The reaction Mo(PhEt)(PhEt·H)* + H2 → MoH(PhEt)* + PhEt·H2 on amorphous SiO2 with 4.1 OH per nm², carrying the product of O-H* + Mo(PhEt)2 → O-Mo(PhEt)(PhEt·H)* (10 Pa gas pressure, 1.45 nm² cell) was studied in transition-state theory on r²SCAN+rVV10 (remark: not checked against measurements; one patch of a glass that a learned potential made; the precursor's own reaction is doubtful; the slab has a lower form; with estimated vibrations), where its Arrhenius activation energy for desorption of the gaseous product at 250 °C equals 1.27 eV, its lg(A/s⁻¹), desorption of the gaseous product, T = 250 °C equals 18.5 and its log10 k_des (k_des in s⁻¹) for the gaseous product at 250 °C equals 6.3.
The reaction Ru(tmm)(CO)3 → Ru(tmm)(CO)2* + CO (Ru(tmm)(CO)3 = tricarbonyl(trimethylenemethane)ruthenium) at a full inhibitor layer of butylamine (bound by BuNH2 → C4H11N*; 1.7 per nm²), less one molecule per cell, on a-Si3N4 with 4.3 NH2/nm² and 4.3 NH/nm² (10 Pa gas pressure, 1.16 nm² cell) was studied in transition-state theory on ωB97M-V//r²SCAN+rVV10 (remark: not checked against measurements; its edge-sharing tetrahedra may be unusually reactive; one patch of a glass that a learned potential made; other bonds change too; the slab has a lower form; with estimated vibrations), where its Arrhenius activation energy for desorption of the gaseous product at 250 °C equals 0.18 eV and its log10 k_des (k_des in s⁻¹) for the gaseous product at 250 °C equals 12.5.